Calculated properties

θ-copper dialuminide (space group I4/mcm, #140), Ag substitutional on Cu; PBEsol (remark: not checked against measurements); relaxation volume: 8.6 Å³; biaxial strain coefficient of the formation energy, (001) plane, tensile strain positive: -59 meV/%; strain derivative of the defect formation energy under uniaxial tension along [100]: -19 meV/%
InGaZnO4 in a low-density amorphous state at 5.53 g/cm³, O atom (neighbours Zn at 1.90 Å (which has 4 O), Ga at 1.95 Å (5 O), Zn at 1.98 Å (4 O), In at 2.32 Å (6 O)), defect-free, melt-quenched sample 1, broadened by 1 eV, energy scale aligned to the experimental peak of ZnO; r2SCAN with half a core hole (remark: such values missed their lab check; a learned potential made the glass); O K-edge onset energy (σ = 0.25 Mb): 532.45 eV; spectral centroid Ec of the oxygen K-edge absorption in the range 528 to 548 eV: 538.98 eV; photon energy of the 1st of 3 absorption maxima at the oxygen K edge: 534.6 eV; O K-edge XAS peak position (peak 2 of 3): 539.5 eV; photon energy at the 3rd of 3 O K-edge absorption maxima: 545.5 eV
P21/c HfO2 with 3.12% of the cations replaced by Ca, charge-balanced by O vacancies at 1.56% site concentration, σ = 0, single SQS configuration, Hf31CaO63; HSE06 on r2SCAN+rVV10 geometries (remark: not checked against measurements); calculated bandgap (counting any defect levels): 5.40 eV
clean (010) surface of β-Ga2O3, N atom (in C2H6N; bonded to 2 C, and to 2 Ga of the surface) of the adsorbed product of the step SiMe3(NMe2) → SiMe3* + NMe2*, adsorption density 0.73 nm⁻²; r2SCAN on r2SCAN+rVV10 geometries (remark: the surface is metastable, as it has a lower form; the product may have lower forms); Q_Bader of N (ground state): -1.25 e; final-state Bader charge of N, including the core-hole charge: -1.20 e; screening electrons gained by the adsorbate with the core hole (Bader count, which overstates charge transfer): 0.39
a-SiO2 surface terminated by OH (4.1 nm⁻²), with Ru(PhEt)(Et-chd) anchored through Ru to the O of a surface O-H group whose H has moved to the Et-chd ligand, reaction Ru(PhEt)(Et-chd·H)* + H2 → RuH(PhEt)* + Et-chd·H2, at a gas pressure of 10 Pa, in a 1.45 nm² simulation cell; transition-state theory on HSE06-D3(BJ)//r2SCAN+rVV10 (remark: not checked against measurements; a higher saddle may lie on the way; a lower path may exist; one patch of a glass that a learned potential made; the precursor's own reaction is doubtful; the slab has a lower form); Arrhenius activation energy for reaction from the adsorbed state (250 °C): 0.56 eV; base-10 logarithm of the unimolecular rate constant from the adsorbed state in s⁻¹ at 250 °C: 6.2; common logarithm of the rate coefficient for the reverse process (per second) at 250 °C: 2.5; log10 of the reactive sticking coefficient at 250 °C: -6.9
regular Si-O bond near the a-La2O3/a-SiO2 interface, 2.7 Å into the amorphous SiO2 from interface 1, total charge 0, reaction: Si-O + H2O → Si-OH + H-O; r2SCAN+rVV10 + transition-state theory with a kT/h prefactor (remark: one path at one site in one model; more than one step, with one saddle converged; not checked against measurements); decadic logarithm of the ZPVE-corrected rate constant of the reverse reaction in s⁻¹ at 125 °C: -8.4; decadic logarithm of the ZPVE-corrected rate constant of the reverse reaction in s⁻¹ at 400 °C: 0.5
Si dangling bond (backed by three O) near the interface of SiO2 on Si(001) under 1.5% biaxial tension, 3.6 Å into the amorphous SiO2 from interface 2, total charge 0, reaction: Si• + H2 → Si-H + H; LC-ωPBE + transition-state theory with a kT/h prefactor (remark: one path at one site in one model; the same calculation in HSE06 missed its lab check); log₁₀ of the forward reaction rate (s⁻¹) including zero-point energy at 125 °C: 7.8; log₁₀ of the forward reaction rate (s⁻¹) including zero-point energy at 400 °C: 10.1; decadic logarithm of the ZPVE-corrected rate constant of the reverse reaction in s⁻¹ at 125 °C: 10.4; decadic logarithm of the ZPVE-corrected rate constant of the reverse reaction in s⁻¹ at 400 °C: 11.7
fluorine-terminated bixbyite-type In2O3(111) with a F surface density of 3.4 nm⁻², reaction In* + 3 F* + 2 Al(CH3)3(g) → In vacancy + InF(CH3)2(g) + 2 AlF(CH3)2(g) at a top In atom (originally bonded to 3 O and 3 F), periodic surface cell, 1.78 nm² in area; HSE06-D3(BJ)//r2SCAN+rVV10 (remark: r2SCAN+rVV10 missed its lab check on which materials etch); overall energy of reaction per atom etched: 3.18 eV